r2SCAN with semicore states run on a-InGaZnO₄ at a low density of 4.75 g/cm³, In atom (bonded to 5 O at 2.03 to 2.26 Å), sample 8, generated by quenching, no defect introduced (remark: such values missed their lab check, which had only other elements; a learned potential made the glass) finished: C_Q(¹¹⁵In) = 247 MHz